DFT results

the aqueous cleavage of the Si-O bond of Si(CH=CH2)(CH3)2-OSiH3 (a cluster model of a silylated oxide or low-k film) by HF (3 further explicit waters, etchant at 1 mol/L, associative path) was studied in LC-ωPBE-D3(BJ)/SMD//B3LYP-D4 (remark: this method missed its lab check), where its free energy of the pre-reaction complex with respect to the isolated reactants at 25 °C equals 25.1 kJ mol⁻¹, its ΔG_TS1 vs. isolated reactants (Si–F bond making plus 2 H transfers, T = 25 °C) equals 101.5 kJ mol⁻¹, its free energy of the adduct intermediate relative to the isolated reactants at 25 °C equals 99.4 kJ mol⁻¹ and its G(product complex) − G(separated reactants) at 25 °C equals 20.7 kJ mol⁻¹.
Si-N bond scission by aqueous HF in Si(OH)₃-NH₂ (a model cluster for Si3N4) (4 extra explicit H2O, [etchant] = 1 M, associative pathway) was studied in LC-ωPBE-D3(BJ)/SMD//B3LYP-D4 (remark: this method missed its lab check), where its free energy of the pre-reaction complex with respect to the isolated reactants at 25 °C equals 0.4 kJ mol⁻¹, its relative Gibbs energy of TS1 (Si-F formation, 25 °C, separated reactants taken as zero) equals 14.3 kJ mol⁻¹, its free energy of the adduct intermediate relative to the isolated reactants at 25 °C equals -37.6 kJ mol⁻¹, its Gibbs energy of the Si–N cleavage transition state (TS2) at 25 °C measured from the reactants at infinite separation equals -14.8 kJ mol⁻¹ and its G(product complex) − G(separated reactants) at 25 °C equals -39.1 kJ mol⁻¹.
the Si-N bond-breaking reaction in wet etching of silicon nitride by aqueous F⁻ (cluster model Si(OH)₃-NH₂) (6 extra explicit H2O, [etchant] = 1 M, associative pathway) was studied in r2SCAN-D4/SMD//B3LYP-D4 (remark: this method missed its lab check), where its free energy of the pre-reaction complex with respect to the isolated reactants at 25 °C equals -0.4 kJ mol⁻¹, its relative Gibbs energy of TS1 (Si-F formation, 25 °C, separated reactants taken as zero) equals 28.2 kJ mol⁻¹, its free energy of the adduct intermediate relative to the isolated reactants at 25 °C equals -5.4 kJ mol⁻¹, its Gibbs energy of the Si–N cleavage transition state (TS2) at 25 °C measured from the reactants at infinite separation equals -2.4 kJ mol⁻¹ and its G(product complex) − G(separated reactants) at 25 °C equals -42.7 kJ mol⁻¹.
the aqueous cleavage of the Zr-O bond of Zr(OH)F2-OZr(OH)3 (a cluster model of ZrO2) by HF (3 further explicit waters, etchant at 1 mol/L, a path on which the metal first binds the new group) was studied in ωB97M-V/C-PCM//B3LYP-D4 (remark: this method missed its lab check; includes the metal's uptake of water; the metal may hold too few waters; forms with a further bridge, which can be much lower, were left out), where its free energy of the pre-reaction complex with respect to the isolated reactants at 25 °C equals -120.6 kJ mol⁻¹, its G_rel of the Zr–F bond-forming, H-transfer transition state TS1 (25 °C, zero at separated reactants) equals -114.0 kJ mol⁻¹, its ΔG(INT1) at 25 °C relative to separated reactants (scissile bond intact, incoming non-water ligand coordinated to the metal) equals -198.2 kJ mol⁻¹, its G_rel of the 2nd TS (H transfer, 25 °C, reference: reactants at infinite separation) equals -145.8 kJ mol⁻¹, its G_rel of intermediate 2 after coordination of a new non-water ligand to the metal and before bond cleavage (25 °C, reference: separated reactants) equals -196.7 kJ mol⁻¹ and its Gibbs free energy change from the isolated reactants to transition state 3 (zirconium–oxygen bond scission) at 25 °C equals -133.3 kJ mol⁻¹.
the aqueous cleavage of the Si-O bond of Si(CH3)F2-OSiH3 (a cluster model of a low-k organosilicate) by water (helped by H3PO4) (3 further explicit waters, etchant at 1 mol/L, associative path) was studied in r2SCAN-D4/SMD//B3LYP-D4 (remark: this method missed its lab check), where its free energy of the pre-reaction complex with respect to the isolated reactants at 25 °C equals 23.5 kJ mol⁻¹, its relative Gibbs energy of TS1 (Si-O formation, 25 °C, separated reactants taken as zero) equals 54.1 kJ mol⁻¹, its Gibbs energy change from the separated reactants to the first intermediate (adduct) at 25 °C equals 48.5 kJ mol⁻¹, its Gibbs free energy change from the separated reactants to the second intermediate, an adduct, at 25 °C equals 49.6 kJ mol⁻¹, its Gibbs free energy of TS3 (Si-O bond cleavage and H transfer) relative to the separated reactants at 25 °C equals 50.0 kJ mol⁻¹ and its G(product complex) − G(separated reactants) at 25 °C equals 28.9 kJ mol⁻¹.
Within ωB97M-V/C-PCM//B3LYP-D4, the aqueous cleavage of the Si-O bond of Si(SiH3)3-OH (a cluster model of silicon) by water (helped by H3PO4) (3 extra explicit H2O, [etchant] = 1 M, direct route, no adduct) (remark: this method missed its lab check) is found to have a free energy of the pre-reaction complex with respect to the isolated reactants at 25 °C of 21.9 kJ mol⁻¹, a G(TS) − G(separated reactants) at 25 °C for forming Si-O, breaking Si-O and transferring 2 H of 80.2 kJ mol⁻¹ and a G(product complex) − G(separated reactants) at 25 °C of 23.0 kJ mol⁻¹.
the cleavage of the Si–O bond by aqueous F⁻ in the Si(OH)₂F-OSi(OH)₃ cluster model of SiO₂ (6 extra explicit H2O, [etchant] = 1 M, associative pathway) was studied in ωB97M-V/SMD//B3LYP-D4 (remark: this method missed its lab check), where its free energy of the pre-reaction complex with respect to the isolated reactants at 25 °C equals -13.0 kJ mol⁻¹, its relative Gibbs energy of TS1 (Si-F formation, 25 °C, separated reactants taken as zero) equals 9.5 kJ mol⁻¹, its free energy of the adduct intermediate relative to the isolated reactants at 25 °C equals -20.6 kJ mol⁻¹, its Gibbs energy of the Si–O cleavage transition state (TS2) at 25 °C measured from the reactants at infinite separation equals 39.5 kJ mol⁻¹ and its G(product complex) − G(separated reactants) at 25 °C equals -9.2 kJ mol⁻¹.
the oxidation of the Si-Si bond in the silicon cluster model SiH(SiH₃)₂-SiH₃ by H₂O₂ in aqueous solution (multistep oxidation, 1 extra explicit water, 1 M etchant) was studied in ωB97M-V/C-PCM//B3LYP-D4 (remark: this method missed its lab check), where its free energy of the pre-reaction complex with respect to the isolated reactants at 25 °C equals 34.6 kJ mol⁻¹, its relative Gibbs energy of TS1 (Si-O formation, 25 °C, separated reactants taken as zero) equals 151.2 kJ mol⁻¹, its ΔG(INT) vs. separated reactants (bond intact, 25 °C) equals 146.0 kJ mol⁻¹, its Gibbs energy at 25 °C of the 2nd TS (forming bond Si–O, breaking bonds Si–Si and O–O) minus that of the separated reactants equals 142.5 kJ mol⁻¹ and its G(product complex) − G(separated reactants) at 25 °C equals -454.7 kJ mol⁻¹.
aqueous-phase scission of the aluminum–oxygen bond in AlF₂(H₂O)-OAl(OH)₂(H₂O) (a molecular model for Al₂O₃) by the HF₂⁻ ion (plus 3 explicit H2O, etchant conc. 1 M, route beginning with attachment of the incoming group to the metal) was studied in LC-ωPBE-D3(BJ)/SMD//B3LYP-D4 (remark: this method missed its lab check; includes the metal's uptake of water; the metal may hold too few waters; forms with a further bridge, which can be much lower, were left out), where its free energy of the pre-reaction complex with respect to the isolated reactants at 25 °C equals -31.5 kJ mol⁻¹, its ΔG_TS1 vs. isolated reactants (Al–F bond making plus 2 H transfers, T = 25 °C) equals -1.0 kJ mol⁻¹ and its G_rel of intermediate 2 after coordination of a new non-water ligand to the metal and before bond cleavage (25 °C, reference: separated reactants) equals -64.4 kJ mol⁻¹.
Within PBE0-D3(BJ)/SMD//B3LYP-D4, the wet-etch scission of the Si-O bond in the silicon oxynitride cluster Si(NH₂)₂(OH)-OSiH₃ by HF plus H₃PO₄ (3 additional explicit water molecules, 1 M preassociated etchant, associative pathway) (remark: this method missed its lab check) is found to have a free energy of the pre-reaction complex with respect to the isolated reactants at 25 °C of -15.7 kJ mol⁻¹, a Gibbs energy change from the separated reactants to the first intermediate (adduct) at 25 °C of -51.6 kJ mol⁻¹, a G_rel of the 2nd TS (H transfer, 25 °C, reference: reactants at infinite separation) of -50.5 kJ mol⁻¹, a Gibbs free energy change from the separated reactants to the second intermediate, an adduct, at 25 °C of -80.5 kJ mol⁻¹, a free-energy change at 25 °C on going from the isolated reactants to the third transition state (formation of the Si-O bond) of -36.6 kJ mol⁻¹ and a relative Gibbs energy of intermediate 3 (adduct, 25 °C, separated reactants = 0) of -70.1 kJ mol⁻¹.
hydrolytic cleavage of the silicon–germanium bond of the SiGe model compound SiH₃-GeH₃ facilitated by aqueous H₃PO₄ (3 extra explicit H2O, [etchant] = 1 M, direct route, no adduct) was studied in PBE0-D3(BJ)/SMD//B3LYP-D4 (remark: this method missed its lab check), where its free energy of the pre-reaction complex with respect to the isolated reactants at 25 °C equals 28.1 kJ mol⁻¹, its ΔG_TS1 vs. isolated reactants (Si-O forms, Si-Ge breaks, H transfer, 25 °C) equals 116.5 kJ mol⁻¹, its Gibbs free energy of the intermediate (bond cleaved, new group on the central atom) relative to the separated reactants at 25 °C equals 104.3 kJ mol⁻¹ and its G(product complex) − G(separated reactants) at 25 °C equals -20.6 kJ mol⁻¹.
Within PBE0-D3(BJ)/SMD//B3LYP-D4, the aqueous oxidation of the Si-Si bond of SiH(NH2)2-SiH3 (a cluster model of silicon-rich nitride) by peracetic acid (3 further explicit waters, etchant at 1 mol/L, multistep oxidation) (remark: this method missed its lab check) is found to have a free energy of the pre-reaction complex with respect to the isolated reactants at 25 °C of 18.5 kJ mol⁻¹, a relative Gibbs energy of TS1 (Si-O formation, 25 °C, separated reactants taken as zero) of 32.2 kJ mol⁻¹, a free energy of the adduct intermediate relative to the isolated reactants at 25 °C of -18.7 kJ mol⁻¹, a free energy of the second TS referenced to infinitely separated reactants (2 Si–O bonds form, Si–Si and O–O break) at 25 °C of -2.1 kJ mol⁻¹ and a G(product complex) − G(separated reactants) at 25 °C of -570.8 kJ mol⁻¹.